Calculated properties

With DD-PBE0 on HSE06 geometries, we obtain for the Hf_Si-Sn_Si associate in α-quartz SiO₂ (charge -1, spin 1/2, about C1 symmetry, nucleus: O with 1 Si at 1.59 Å and 1 Sn at 1.99 Å, 1.99 Å from the atom with the most spin) (remark: a lower, rearranged state exists) a ¹⁷O isotropic hyperfine coupling constant of -50.4 MHz, a ¹⁷O dipolar hyperfine coupling T (A∥ = a_iso + 2T) of -9.35 MHz, a nuclear quadrupole coupling constant of ¹⁷O of -4.22 MHz and a Voronoi atomic spin population ρ of 0.057 electrons.